Si(110):H (1 H per top Si), etch step (*Si)(*SiH)2Si(OH) + HF(g) → (*Si)(*SiH)SiF(OH) + *SiH2 (HF breaking the Si-Si chain bond), 1.25 nm² surface cell by RPBE//r²SCAN+rVV10 (remark: r2SCAN+rVV10 missed its lab check on barriers) -> activation energy from the adsorbed state 1.93 eV, ΔE‡ measured from the separated reactants 1.71 eV, reverse barrier height 1.31 eV
amorphous Al2O3 with 7.2 OH/nm², reaction MoO2Br2 → MoO2Br* + Br*, 1.11 nm² supercell by HSE06-D3(BJ)//r²SCAN+rVV10 (remark: r2SCAN+rVV10 missed its lab check on barriers; includes a surface proton's move; one patch of a glass that a learned potential made; other bonds change too; the slab has a lower form) -> activation barrier from the adsorbed state 1.32 eV
α-cristobalite SiO2(101) with 4.9 single silanols per nm², reaction O-SiH2I* + NH2 → O-SiHI* + NH3 (hydrogen abstraction by a radical; following O-H* + SiH2I2 → O-SiH2I* + HI; the grafted Si is bonded to one O of the surface), 1.63 nm² cell by HSE06-D3(BJ)//r²SCAN+rVV10 with a CCSD(T) cluster correction (remark: not checked against measurements; depends by tenths of an eV on whether the radical is hydrogen-bonded; depends on whether the radical takes a hydrogen bond) -> activation energy from the adsorbed state 0.29 eV, E(TS) − E(separated reactants) -0.30 eV, backward activation energy from the adsorbed product complex 1.17 eV, overall energy barrier including desorption (largest rise from any state to a subsequent one) 0.64 eV
otherwise saturated H/Si(110) surface, reaction SiH2CH3* + H* → SiH2* + CH4(g) (elimination from an adsorbed fragment; the group's CH3 leaves with the other site's H) at two bonded surface atoms (Ge-SiH2CH3 and Ge-H), 1.25 nm² supercell by HSE06-D3(BJ)//r²SCAN+rVV10 (remark: not checked against measurements) -> activation barrier (from the start of the path) 2.58 eV
β-Si3N4(0001) (θ_F = 6.0 nm⁻², θ_NH = 6.0 nm⁻²), ligand transfer F* + HCl → Cl* + HF, which hands Cl to a top Si atom (originally bonded to 3 N and 1 F), 1.50 nm² surface cell by RPBE//r²SCAN+rVV10 (remark: r2SCAN+rVV10 missed its lab check on barriers) -> activation energy from the adsorbed state 2.17 eV, energy of the TS referenced to the separated reactants 2.26 eV, backward barrier from the adsorbed product state 1.49 eV, overall barrier including desorption (largest rise from any state to a later one) 2.26 eV
amorphous HfO2 with 6.7 OH/nm², reaction PH3 → PH2* + H*, 1.19 nm² supercell by HSE06-D3(BJ)//r²SCAN+rVV10 (remark: r2SCAN+rVV10 missed its lab check on barriers; a lower path may exist; one patch of a glass that a learned potential made; other bonds change too) -> activation barrier from the adsorbed state 2.01 eV, transition-state energy referenced to the reactants at infinite separation 1.30 eV
AlN(0001) with 75% of the surface Al atoms bearing NH2 and 25% bearing NH3, reaction Ru(C6H6)(chd) → Ru(C6H6)* + chd (Ru(C6H6)(chd) = (benzene)(1,3-cyclohexadiene)ruthenium), 1.00 nm² supercell by HSE06-D3(BJ)//r²SCAN+rVV10 (remark: r2SCAN+rVV10 missed its lab check on barriers; a lower path may exist; a spin crossing wasn't calculated; the path was followed in a higher electronic state; the polar slab has an unscreened field) -> activation barrier from the adsorbed state 2.61 eV, transition-state energy referenced to the reactants at infinite separation 1.94 eV
bare TiN(100) surface, reaction Hf(NEtMe)4 → C12H31HfN4* + H* (by C-H scission, with the H going to the surface's N; Hf(NEtMe)4 = tetrakis(ethylmethylamido)hafnium), 1.16 nm² supercell by RPBE//r²SCAN+rVV10 (remark: r2SCAN+rVV10 missed its lab check on barriers; crowded by its periodic images) -> activation barrier from the adsorbed state 1.43 eV, transition-state energy referenced to the reactants at infinite separation 2.82 eV
bare C54 TiSi2(001) surface, reaction HfCp2Me2 → Hf(C5H5)2Me* + Me* (with further changes of bonds; HfCp2Me2 = bis(cyclopentadienyl)dimethylhafnium), 1.57 nm² supercell by RPBE//r²SCAN+rVV10 (remark: r2SCAN+rVV10 missed its lab check on barriers; a lower path may exist; a lower, reacted state exists; the slab has a lower form) -> activation barrier from the adsorbed state 1.03 eV
clean Cu(111), reaction ethanedithiol → C2H5S2* + H* (by S-H scission; ethanedithiol = 1,2-ethanedithiol), 0.88 nm² supercell by optB88-vdW//r²SCAN+rVV10 (remark: r2SCAN+rVV10 missed its lab check on barriers) -> activation barrier from the adsorbed state 0.42 eV, transition-state energy referenced to the reactants at infinite separation -0.54 eV